When the (20-3) facet of Pb$_2$CdO$_2$Cl$_2$ (space group No. 12) (top layer Cl, then O) is calculated with r²SCAN+rVV10, the direction-averaged surface stress (tensile positive) is 0.2 N/m.

When the (100) facet of ammonium beryllium phosphate (space group No. 33) (top layer a half-occupied layer of H, then a half-occupied layer of N$_2$H$_4$O$_2$, a half-occupied layer of H and Be) is calculated with r2SCAN, the direction-averaged surface stress (tensile positive) is 0.4 N/m.

When the (100) facet of CoNi$_5$ (space group No. 123) (top layer a half-occupied layer of CoNi$_2$, then 3 Ni) is calculated with r2SCAN, the direction-averaged surface stress (tensile positive) is 2.1 N/m.

When the (010) surface of TaNiB (space group Cmcm) (ending in Ni over Ta) is calculated with r2SCAN, the direction-averaged surface stress (tensile positive) is 3.3 N/m.

We ran r²SCAN+rVV10 on the (201) facet of Sr$_2$ZrTe$_4$ (space group No. 55) (top layer Sr, then Te) and found that its direction-averaged surface stress (tensile positive) is 0.2 N/m.

We ran r2SCAN on the (101) facet of Cu$_2$BeGeS$_4$ (space group No. 121) (top layer a half-occupied layer of Be, then S) and found that its direction-averaged surface stress (tensile positive) is -1.0 N/m.

We ran r2SCAN on the (100) facet of Zr$_4$BN$_2$ (space group No. 63) (top layer Zr$_4$BN$_2$, then Zr$_4$BN$_2$) and found that its direction-averaged surface stress (tensile positive) is 1.2 N/m.

When the (110) surface of α-Sr2VO4 (space group I4/mmm) (ending in half a plane of O over Sr2VO2) is calculated with r2SCAN, the direction-averaged surface stress (tensile positive) is 0.6 N/m.

We ran r2SCAN on the (001) surface of BaGe5 (space group Imma) (ending in Ba over 2 Ge) and found that its direction-averaged surface stress (tensile positive) is 0.6 N/m.

When the (010) facet of K$_3$Os(SO$_2$)(CN)$_4$·H$_2$O (space group No. 2) (top layer ONH, then H) is calculated with r²SCAN+rVV10, the direction-averaged surface stress (tensile positive) is 0.1 N/m.

When the (11-21) facet of dichromium nitride (space group No. 162) (top layer a half-occupied layer of N, then 3 Cr) is calculated with r2SCAN, the direction-averaged surface stress (tensile positive) is 0.3 N/m.

We ran r²SCAN+rVV10 on the (0001) surface of Zr2Te3 (space group R-3) (ending in half a plane of Zr over 3 Te) and found that its direction-averaged surface stress (tensile positive) is -0.1 N/m.

When the (131) surface of SrAuSn2 (space group Cmcm) (ending in Au over Sn) is calculated with r2SCAN, the direction-averaged surface stress (tensile positive) is 1.1 N/m.

We ran r2SCAN on the (101) facet of CaRh$_2$Sn$_2$ (space group No. 129) (top layer a half-occupied layer of Ca, then RhSn) and found that its direction-averaged surface stress (tensile positive) is 0.1 N/m.

When the (101) facet of YCu$_2$Ge$_2$ (space group No. 139) (top layer a half-occupied layer of Y, then Cu) is calculated with r2SCAN, the direction-averaged surface stress (tensile positive) is 0.7 N/m.

We ran r2SCAN on the (010) facet of La$_4$As$_3$O$_4$ (space group No. 38) (top layer La$_4$As$_3$O$_4$, then La$_4$As$_3$O$_4$) and found that its direction-averaged surface stress (tensile positive) is -1.0 N/m.

We ran r2SCAN on the (110) facet of Cd$_2$OSe (space group No. 122) (top layer Cd, then OSe) and found that its direction-averaged surface stress (tensile positive) is -0.1 N/m.

When the (100) surface of Ba2Ni5Ge4 (space group C2/m) (ending in Ba over Ni) is calculated with r2SCAN, the direction-averaged surface stress (tensile positive) is 1.4 N/m.

We ran r2SCAN on the (001) facet of SrCdGe (space group No. 62) (top layer Sr, then Ge) and found that its direction-averaged surface stress (tensile positive) is 1.1 N/m.

We ran r²SCAN+rVV10 on the (60-1) facet of CaSb$_2$O$_4$ (space group No. 12) (top layer a half-occupied layer of Sb, then O, O, O, a half-occupied layer of Sb, Ca, a half-occupied layer of Sb, O, O, O, O, O, a half-occupied layer of Sb and Ca) and found that its direction-averaged surface stress (tensile positive) is 0.2 N/m.

When the (110) surface of TmCr4Al8 (space group I4/mmm) (ending in half a plane of Cr over 2 Al) is calculated with r2SCAN, the direction-averaged surface stress (tensile positive) is 1.4 N/m.

When the (100) facet of UPdGe (space group No. 62) (top layer U, then PdGe) is calculated with r2SCAN, the direction-averaged surface stress (tensile positive) is 0.0 N/m.

We ran r2SCAN on the (100) facet of CsCl-type RuGa (top layer a half-occupied layer of Ga, then Ru) and found that its direction-averaged surface stress (tensile positive) is 0.3 N/m.

When the (20-1) facet of Sr$_2$ZnRuO$_6$ (space group No. 12) (top layer a half-occupied layer of Zn, then SrO$_2$) is calculated with r2SCAN, the direction-averaged surface stress (tensile positive) is -0.5 N/m.

When the (001) facet of SrRu$_2$P$_2$ (space group No. 139) (top layer a half-occupied layer of Sr, then P) is calculated with r2SCAN, the direction-averaged surface stress (tensile positive) is 1.0 N/m.

When the (001) surface of Ba3Pd3In (space group Cmcm) (ending in half a plane of BaPd over Ba) is calculated with r2SCAN, the direction-averaged surface stress (tensile positive) is -0.2 N/m.

When the (100) facet of LaTa$_3$O$_9$ (space group No. 12) (top layer a half-occupied layer of O, then 2 O and Ta) is calculated with r2SCAN, the direction-averaged surface stress (tensile positive) is 0.1 N/m.

We ran r2SCAN on the (100) facet of B2 NiGa (top layer a half-occupied layer of Ga, then Ni) and found that its direction-averaged surface stress (tensile positive) is 2.5 N/m.

When the (001) facet of NdPdSn (space group No. 62) (top layer PdSn, then Nd) is calculated with r2SCAN, the direction-averaged surface stress (tensile positive) is 1.2 N/m.

We ran r²SCAN+U on the (10-1) facet of SrVF$_6$ (space group No. 2) (top layer F, then F and F) and found that its direction-averaged surface stress (tensile positive) is 0.8 N/m.

When the (010) facet of Fe$_3$N$_2$ (space group No. 57) (top layer Fe, then Fe$_2$N, 2 N and Fe$_2$N) is calculated with r2SCAN, the direction-averaged surface stress (tensile positive) is 1.8 N/m.

When the (110) facet of BaNi$_2$P$_4$ (space group No. 139) (top layer a half-occupied layer of Ba, then 2 P) is calculated with r2SCAN, the direction-averaged surface stress (tensile positive) is -0.3 N/m.